Simulation summary

CsKSb2SSe3 (space group P1) was studied in GAM (remark: doubtful), where its directional harmonic mean hole mass ⟨1/m_h*⟩⁻¹ equals 4.544 m0. Within rMS-RPBEl, Ba2Mg4Se5S (space group C2, no. 5) is found to have a directional harmonic mean hole mass ⟨1/m_h*⟩⁻¹ of 0.459 m0 and an enthalpy of mixing ΔH_mix from the Immm end members BaMg2S3 and BaMg2Se3 of 0.846 meV atom⁻¹. SbAsO4 (space group I4_1/a, no. 88) was studied in rev-vdW-DF2, where its directional harmonic mean hole mass ⟨1/m_h*⟩⁻¹ equals 1.046 m0. RbLi2InCl6 (space group R-3, no. 148) was studied in HLE16 (remark: doubtful), where its directional harmonic mean hole mass ⟨1/m_h*⟩⁻¹ equals 2.777 m0. Within DFT-r2SCAN, CsRbMg2P2 (space group P4mm, no. 99) is found to have a directional harmonic mean hole mass ⟨1/m_h*⟩⁻¹ of 0.804 m0. SrSn2Te3 (space group P-3m1, no. 164) was studied in DFT-PBEsol, where its directional harmonic mean hole mass ⟨1/m_h*⟩⁻¹ equals 0.166 m0, its arithmetic mean of the Voigt and Reuss shear moduli equals 24.99 GPa, its aggregate Young's modulus Y (VRH) equals 62.68 GPa, its C11 equals 73.11 GPa and its C12 equals 18.95 GPa. RbBa2O6At (space group R-3, no. 148) was studied in EV93, where its directional harmonic mean hole mass ⟨1/m_h*⟩⁻¹ equals 2.220 m0. Within DFT-PBEsol, Al4Ga2Sb5As (space group R3, no. 146) is found to have a directional harmonic mean hole mass ⟨1/m_h*⟩⁻¹ of 0.153 m0, an arithmetic mean of the Voigt and Reuss shear moduli of 30.69 GPa, an aggregate Young's modulus Y (VRH) of 77.82 GPa, a C11 of 101.3 GPa, a C12 of 37.81 GPa and a C13 of 26.68 GPa. KZn2BSe3Cl2 (space group R32, no. 155) was studied in DFT (LDA), where its directional harmonic mean hole mass ⟨1/m_h*⟩⁻¹ equals 0.576 m0. Ba2ZrPtO6 (space group Fm-3m, no. 225) was studied in DFT (LDA) (remark: doubtful), where its directional harmonic mean hole mass ⟨1/m_h*⟩⁻¹ equals 1.777 m0. Within DFT (LDA), Mg3Hf3Ir3In2Ga (space group Imm2, no. 44) (remark: doubtful) is found to have a directional harmonic mean hole mass ⟨1/m_h*⟩⁻¹ of 0.572 m0. Within DFT-r2SCAN, aluminium niobate (AlNbO4) (space group Cmmm, no. 65) is found to have a directional harmonic mean hole mass ⟨1/m_h*⟩⁻¹ of 1.636 m0. Within DFT-r2SCAN, Gd3Rb2TlS6 (space group C2/m) is found to have a directional harmonic mean hole mass ⟨1/m_h*⟩⁻¹ of 1.602 m0, an arithmetic mean of the Voigt and Reuss shear moduli of 27.81 GPa, an aggregate Young's modulus Y (VRH) of 69.41 GPa, a highest Γ-point phonon frequency of the simulation cell of 266.8 1/cm, a maximum atom-resolved spin moment of 7.002 μ_B and an enthalpy of mixing ΔH_mix from the R-3m end members GdTlS2 and GdRbS2 of -2.793 meV atom⁻¹. Within vdW-DF, Pb3Cd2S3Te2 (space group R3m, no. 160) is found to have a directional harmonic mean hole mass ⟨1/m_h*⟩⁻¹ of 0.500 m0. Rb4SnGe3Sb2Bi2 (space group Cm, no. 8) was studied in DFT-HSE06 (remark: doubtful: the gap is so narrow that the bands may be inverted), where its directional harmonic mean hole mass ⟨1/m_h*⟩⁻¹ equals 0.257 m0. LaGaSe2 (space group Pm, no. 6) was studied in DFT-r2SCAN, where its directional harmonic mean hole mass ⟨1/m_h*⟩⁻¹ equals 0.384 m0. Within DFT-PBEsol, CaMgTl2BrCl5 (space group P1, no. 1) (remark: doubtful) is found to have a directional harmonic mean hole mass ⟨1/m_h*⟩⁻¹ of 1.100 m0. Within r2SCAN+D3(BJ), ZnAl2Se2S2 (space group P2, no. 3) (remark: doubtful) is found to have a directional harmonic mean hole mass ⟨1/m_h*⟩⁻¹ of 0.849 m0. Within PBEsol+D3(BJ), Zn2SnGeN4 (space group I-4, no. 82) is found to have a directional harmonic mean hole mass ⟨1/m_h*⟩⁻¹ of 0.282 m0. Within optB88-vdW, PtS6F2 (space group C2/m, no. 12) is found to have a directional harmonic mean hole mass ⟨1/m_h*⟩⁻¹ of 1.102 m0. Within DFT-PBEsol, AgGaCl3Br (space group P1, no. 1) (remark: doubtful: two programs disagree under PBEsol) is found to have a directional harmonic mean hole mass ⟨1/m_h*⟩⁻¹ of 3.974 m0. Within DFT-r2SCAN, K2Na2MgZn3P4 (space group Fmm2, no. 42) (remark: doubtful) is found to have a directional harmonic mean hole mass ⟨1/m_h*⟩⁻¹ of 0.576 m0. ordered Sc0.6In0.4N (space group R-3m, no. 166) was studied in DFT-PBEsol, where its directional harmonic mean hole mass ⟨1/m_h*⟩⁻¹ equals 0.403 m0, its arithmetic mean of the Voigt and Reuss shear moduli equals 118.8 GPa, its aggregate Young's modulus Y (VRH) equals 297.3 GPa, its C11 equals 395.5 GPa and its C12 equals 113.2 GPa. NaLaIn2Cl6 (space group R3, no. 146) was studied in DFT-PBEsol (remark: doubtful), where its directional harmonic mean hole mass ⟨1/m_h*⟩⁻¹ equals 4.275 m0. Within DFT-r2SCAN, LaAlCO (space group R-3m) is found to have a directional harmonic mean hole mass ⟨1/m_h*⟩⁻¹ of 0.838 m0. Within MVS, Bi2STeSe (space group P2/m, no. 10) is found to have a directional harmonic mean hole mass ⟨1/m_h*⟩⁻¹ of 0.251 m0. Within DFT (LDA), BiSb3S4Se2 (space group Cm) is found to have a directional harmonic mean hole mass ⟨1/m_h*⟩⁻¹ of 0.864 m0. Within DFT-PBEsol, KInCl2 (space group R-3m, no. 166) is found to have a directional harmonic mean hole mass ⟨1/m_h*⟩⁻¹ of 2.578 m0, a C11 of 7.95 GPa, a C12 of 4.67 GPa, a C13 of 9.57 GPa and a C33 of 44.54 GPa. Within DFT-r2SCAN, Sr2SbBr (space group I4_1/amd, no. 141) is found to have a directional harmonic mean hole mass ⟨1/m_h*⟩⁻¹ of 0.472 m0. Within DFT-r2SCAN, ZnHg3W2O8 (space group P1, no. 1) is found to have a directional harmonic mean hole mass ⟨1/m_h*⟩⁻¹ of 0.740 m0, a highest Γ-point phonon frequency of the simulation cell of 927.1 1/cm and an enthalpy of mixing ΔH_mix from the C2/c end members Zn2WO4 and Hg2WO4 of -48.05 meV atom⁻¹. CsSbTeO6 (space group P312, no. 149) was studied in r2SCAN+rVV10, where its directional harmonic mean hole mass ⟨1/m_h*⟩⁻¹ equals 2.359 m0. Within WC, ordered Mg0.625Hg0.375S (space group P3m1, no. 156) is found to have a directional harmonic mean hole mass ⟨1/m_h*⟩⁻¹ of 0.406 m0.